Simulation summary

| crystal | symmetry | case | method | remark | result |
|---|---|---|---|---|---|
| (101) tetragonal AlAu₄Y₅ surface | No. 123 | 7.0 Å thick film | r2SCAN | - | avg. NN distance rNN 2.904 angstrom; z_max − z_min of the slab's atomic positions 6.463 angstrom; minimum interatomic distance 2.806 angstrom |
| SrTiF6 | Fm-3m | (110) surface, 9.1 Å film | HSE06 | - | avg. NN distance rNN 1.925 angstrom; z_max − z_min of the slab's atomic positions 8.591 angstrom; minimum interatomic distance 1.777 angstrom |
| V2S3 | R-3c | (11-20) surface, 8.4 Å film | r2SCAN | doubtful: the cells may be in different spin or electronic states, so their differences needn't come from the stated change | avg. NN distance rNN 2.305 angstrom; z_max − z_min of the slab's atomic positions 8.232 angstrom; minimum interatomic distance 2.250 angstrom |
| (112̄0) rhombohedral Ni₂CoRu surface | No. 166 | 5.1 Å thick film | PBEsol | - | avg. NN distance rNN 2.365 angstrom; z_max − z_min of the slab's atomic positions 3.658 angstrom; minimum interatomic distance 2.309 angstrom |
| (110) tetragonal In₅Ag surface | No. 123 | 6.9 Å thick film | r2SCAN | - | avg. NN distance rNN 3.106 angstrom; z_max − z_min of the slab's atomic positions 5.267 angstrom; minimum interatomic distance 2.802 angstrom |
| (112̄0) trigonal Ni₂Co₃Fe surface | No. 156 | 6.1 Å thick film | PBEsol | - | avg. NN distance rNN 2.363 angstrom; z_max − z_min of the slab's atomic positions 4.994 angstrom; minimum interatomic distance 2.324 angstrom |
| ZrGa2 | Cmmm | (010) surface, 12.8 Å film | r2SCAN | - | avg. NN distance rNN 2.786 angstrom; z_max − z_min of the slab's atomic positions 10.85 angstrom; minimum interatomic distance 2.747 angstrom |
| Nb5Pd2 | I4/mmm | (100) surface, 8.2 Å film | r2SCAN | - | avg. NN distance rNN 2.704 angstrom; z_max − z_min of the slab's atomic positions 6.570 angstrom; minimum interatomic distance 2.652 angstrom |
| GeSb2SeTe3 | Pm | sheet, 1 layer | r²SCAN+rVV10 | - | avg. NN distance rNN 2.893 angstrom; height difference Δz between the highest and lowest atoms 11.13 angstrom; lattice constant a 4.163 angstrom; length of lattice vector b 7.188 angstrom |
| Hf2NiGeSi | C2/m | (010) surface, 7.7 Å film | r2SCAN | - | avg. NN distance rNN 2.470 angstrom; z_max − z_min of the slab's atomic positions 6.117 angstrom; minimum interatomic distance 2.199 angstrom |
| (100) tetragonal Ga₂ZnAuBa surface | No. 119 | 6.9 Å thick film | r2SCAN | - | avg. NN distance rNN 2.739 angstrom; z_max − z_min of the slab's atomic positions 4.942 angstrom; minimum interatomic distance 2.512 angstrom |
| CoNi2Te2 | Ibam | (010) surface, 5.2 Å film | r2SCAN | - | avg. NN distance rNN 2.523 angstrom; z_max − z_min of the slab's atomic positions 3.211 angstrom; minimum interatomic distance 2.518 angstrom |